DFT results

| formula | method | r(Pt···Cl) of the scissile bond in the transition structure [Å] | magnitude of the imaginary vibrational wavenumber at the saddle point, slab kept rigid [cm-1] | Bader charge on the adsorbate in the transition state (net) [e] | ΔE_ZPE‡ for the forward reaction [eV] |
|---|---|---|---|---|---|
| the reaction PtCl(CO)* → Pt(CO)* + Cl* on Si-terminated PtSi(011) (axes b < a < c) | rev-vdW-DF2 | 2.81 | 30 | -1.03 | 0.00 |